When K3SbS3 [R3m] is calculated with GGA-PBEsol, the elastic constant C33 is 40.68 GPa, the elastic constant C44 is 8.23 GPa, the Poisson's ratio (Hill average) is 0.370, the longitudinal speed of sound in a polycrystal is 2.765 km/s, the transverse speed of sound in a polycrystal is 1.256 km/s and the elastic Debye temperature is 136.5 K.